DFT results

Within PET-OMat-S+D3(BJ) (machine-learned potential), CuPt-ordered In<sub>0.5</sub>Al<sub>0.5</sub>P (R3m, no. 160) is found to have a frequency of the highest optical mode at Γ in the computed cell of 424.1 cm^-1.
Within SevenNet-0 (machine-learned potential), ordered NiCuAl<sub>0.5</sub>In<sub>1.5</sub> (I4mm, no. 107) is found to have a frequency of the highest optical mode at Γ in the computed cell of 244.7 cm^-1 and a ΔE<sub>mix</sub> vs. P4/mmm NiCuAl<sub>2</sub> and P4/mmm NiCuIn<sub>2</sub> of 10.73 meV atom⁻¹.
Within MACE-MPA-0 (machine-learned potential), Ca2PbTiO6 (I4/m) is found to have a frequency of the highest optical mode at Γ in the computed cell of 727.4 cm^-1.
Within MACE-MPA-0 (machine-learned potential), PbSn<sub>3</sub>Te<sub>4</sub> (Pm-3m, no. 221) is found to have a frequency of the highest optical mode at Γ in the computed cell of 78.93 cm^-1.
ScYSi<sub>3</sub>N<sub>4</sub>O<sub>3</sub> (Cmm2, no. 35) was studied in MACE-MPA-0 (machine-learned potential), where its frequency of the highest optical mode at Γ in the computed cell equals 1076 cm^-1.
Al<sub>2</sub>GaScSiO<sub>8</sub> (Cm, no. 8) was studied in SevenNet-0 (machine-learned potential), where its frequency of the highest optical mode at Γ in the computed cell equals 851.4 cm^-1.
Within GFN1-xTB (tight binding), ordered Si<sub>0.25</sub>Ge<sub>0.75</sub> (P-4m2, no. 115) is found to have a frequency of the highest optical mode at Γ in the computed cell of 317.9 cm^-1 and an enthalpy of mixing ΔH<sub>mix</sub> with respect to pure Fd-3m germanium and Fd-3m silicon of -35.04 meV atom⁻¹.
Within LDA, ordered Sc<sub>0.75</sub>Al<sub>0.25</sub>N (P-43m, no. 215) is found to have a frequency of the highest optical mode at Γ in the computed cell of 642.7 cm^-1 and a ΔE<sub>mix</sub> vs. F-43m AlN and F-43m ScN of 70.69 meV atom⁻¹.
Within PBE, Li<sub>8</sub>SO<sub>3</sub> (Pm-3m, no. 221) is found to have a frequency of the highest optical mode at Γ in the computed cell of 723.4 cm^-1.
Within PBEsol, ordered Hf<sub>0.25</sub>Zr<sub>0.25</sub>Ti<sub>0.5</sub>O<sub>2</sub> (C2, no. 5) is found to have a frequency of the highest optical mode at Γ in the computed cell of 835.4 cm^-1 and a ΔE<sub>mix</sub> vs. C2 HfTiO<sub>4</sub> and C2 ZrTiO<sub>4</sub> of 0.695 meV atom⁻¹.
Within PBE, ZrTaC2 (P4/mmm) is found to have a frequency of the highest optical mode at Γ in the computed cell of 625.0 cm^-1.
ordered Al<sub>0.2</sub>Ga<sub>0.8</sub>P<sub>0.8</sub>Sb<sub>0.2</sub> (Cm, no. 8) was studied in GFN1-xTB (tight binding), where its frequency of the highest optical mode at Γ in the computed cell equals 374.4 cm^-1 and its ΔE<sub>mix</sub> vs. Imm2 Ga<sub>5</sub>P<sub>4</sub>Sb and Imm2 Al<sub>5</sub>P<sub>4</sub>Sb equals -21.36 meV atom⁻¹.
Within MACE-MPA-0 (machine-learned potential), LaLuTaNbO8 (P2) is found to have a frequency of the highest optical mode at Γ in the computed cell of 763.5 cm^-1 and a ΔE<sub>mix</sub> vs. P2 Lu<sub>2</sub>TaNbO<sub>8</sub> and P2 La<sub>2</sub>TaNbO<sub>8</sub> of 22.35 meV atom⁻¹.
Within rev-vdW-DF2, ordered Sn<sub>0.75</sub>Ge<sub>0.25</sub>Se (Pm-3m, no. 221) is found to have a frequency of the highest optical mode at Γ in the computed cell of 99.42 cm^-1.
Within MACE-MPA-0 (machine-learned potential), ordered K<sub>2</sub>Na<sub>2</sub>OI<sub>1.5</sub>Cl<sub>0.5</sub> (Amm2, no. 38) is found to have a frequency of the highest optical mode at Γ in the computed cell of 410.0 cm^-1.
Within PBEsol, alpha-NaS (P-62m, no. 189) is found to have a frequency of the highest optical mode at Γ in the computed cell of 468.4 cm^-1.